MnRh5 (Cmmm, orthorhombic) by MACE-MPA-0 (machine-learned potential) => bulk modulus K 236 GPa
Ti4Fe2IrRh (P4/mmm, tetragonal), (1,1) superlattice by MACE-MPA-0 (machine-learned potential) => polycrystalline shear modulus in the Voigt-Reuss-Hill approximation 71.15 GPa, VRH-averaged elastic modulus E 188.0 GPa, Poisson's ratio (Hill) 0.321, aggregate compressional wave velocity VP 5.551 km s⁻¹, shear sound speed (polycrystalline) 2.848 km s⁻¹, θD^el 392.6 K